Crystal	System	Functional	Remark	Built-in bias Vbi (TE minus BE electron barrier, D = 0) [V]
ferroelectric o-phase (Pca21) Hf0.5Zr0.5O2 (111) layer between two grounded Ru (0001) contacts	6 cation planes thick, ordered alloy, hcp Ru strained to fit the film, abrupt single-domain model, polarization counted from cubic fluorite, with W in place of the metal of the electrode's first plane at its top interface	PBEsol on r2SCAN+rVV10 geometries	not checked against measurements; such voltages were far off in lab checks, mostly with the wrong sign	-0.44
ferroelectric o-phase (Pca21) ZrO2 (001) layer between two grounded Ti-terminated TiN (111) contacts	8 cation planes thick, rock-salt TiN strained to fit the film, abrupt single-domain model, polarization counted from cubic fluorite, with 1/2 N added for each outermost cation at its top interface	r2SCAN+rVV10	not checked against measurements; a band edge is near the Fermi level in r2SCAN+rVV10, so carriers may spill into the film; electrons in the film probably pin an interface's barrier; such voltages were far off in lab checks, mostly with the wrong sign	0.16
short-circuited Mo(110)/wurtzite Al0.67Sc0.33N(0001)/Mo(110) capacitor	8 cation planes thick, ordered alloy with zigzag chains of the rarer cation, bcc Mo strained to fit the film, abrupt single-domain model, with Hf in place of all the outermost cations at its top interface	RPBE on r2SCAN+rVV10 geometries	not checked against measurements; such voltages were far off in lab checks, mostly with the wrong sign	-0.17
short-circuited Ir(111)/Hf0.5Zr0.5O2(111)/Ir(111) capacitor with the film in the ferroelectric Pca2_1 phase	6 cation planes thick, ordered alloy, fcc Ir strained to fit the film, abrupt single-domain model, polarization counted from cubic fluorite, with 1/2 O added for each outermost cation at its top interface	TASK on r2SCAN+rVV10 geometries	not checked against measurements; such voltages were far off in lab checks, mostly with the wrong sign	0.63
ferroelectric o-phase (Pca21) Hf0.5Zr0.5O2 (001) layer between two grounded O-terminated RuO2 (100) contacts	8 cation planes thick, ordered alloy, rutile RuO2 strained to fit the film, abrupt single-domain model, polarization counted from cubic fluorite, with 1/2 N added for each outermost cation at its top interface	r2SCAN+rVV10	not checked against measurements; sensitive to spin; such voltages were far off in lab checks, mostly with the wrong sign	0.65
a shorted capacitor of tetragonal (P4mm) PbZr0.5Ti0.5O3 (001) between Ir(001) electrodes	16 cation planes thick, ending in (Zr,Ti)O2 below and PbO above, ordered alloy, fcc Ir strained to fit the film, abrupt single-domain model	r2SCAN+rVV10	not checked against measurements; a band edge is near the Fermi level in r2SCAN+rVV10, so carriers may spill into the film; such voltages were far off in lab checks, mostly with the wrong sign	0.77
Cu(001)/P4mm-PbZr0.5Ti0.5O3(001)/Cu(001) junction in short circuit	16 cation planes thick, ending in (Zr,Ti)O2 below and PbO above, ordered alloy, fcc Cu strained to fit the film, single domain	PBEsol on r2SCAN+rVV10 geometries	not checked against measurements; an interface reacted; a band edge may be pinned at the Fermi level; such voltages were far off in lab checks, mostly with the wrong sign	0.11
short-circuited Pt(111)/Hf0.5Zr0.5O2(111)/Pt(111) capacitor with the film in the ferroelectric Pca2_1 phase	6 cation planes thick, ordered alloy, fcc Pt strained to fit the film, abrupt single-domain model, polarization counted from cubic fluorite, with Y in place of all the outermost cations and 1/2 O removed for each outermost cation at its top interface	r2SCAN+rVV10	not checked against measurements; an electrode reconstructed; such voltages were far off in lab checks, mostly with the wrong sign	0.75
FE PbTiO3 (tetragonal, P4mm, (001) orientation) between the Co-terminated faces of two CoAl(001) electrodes shorted together	N = 16 cation planes, terminations TiO2 (bottom) and PbO (top), CoAl electrodes, CsCl structure, in-plane lattice set by the film, sharp interfaces, single domain	RPBE on r2SCAN+rVV10 geometries	not checked against measurements; carriers spilled into the film in r2SCAN+rVV10, so barriers and fields reflect a pinned band edge, not the interface; sensitive to spin; such voltages were far off in lab checks, mostly with the wrong sign	-0.03
a shorted capacitor of polar (Pca21) Hf0.5Zr0.5O2 (001) on Ti-ended TiN(111) and under Nb-ended NbN(111)	8 cation planes thick, ordered alloy, rock-salt TiN and rock-salt NbN strained to fit the film, abrupt single-domain model, polarization counted from cubic fluorite	PBEsol on r2SCAN+rVV10 geometries	not checked against measurements; an electrode reconstructed; a band edge may be pinned at the Fermi level; electrons in the film probably pin an interface's barrier; such voltages were far off in lab checks, mostly with the wrong sign	0.05
a shorted capacitor of polar (Pca21) HfO2 (111) between Ru(0001) electrodes	6 cation planes thick, hcp Ru strained to fit the film, abrupt single-domain model, polarization counted from cubic fluorite, with 1/2 F added for each outermost cation at its top interface	PBEsol on r2SCAN+rVV10 geometries	not checked against measurements; such voltages were far off in lab checks, mostly with the wrong sign	0.16
ferroelectric o-phase (Pca21) ZrO2 (001) layer between two grounded W (110) contacts	8 cation planes thick, bcc W strained to fit the film, abrupt single-domain model, polarization counted from cubic fluorite, with 1/2 F added for each outermost cation at its top interface	PBEsol on r2SCAN+rVV10 geometries	not checked against measurements; such voltages were far off in lab checks, mostly with the wrong sign	-0.17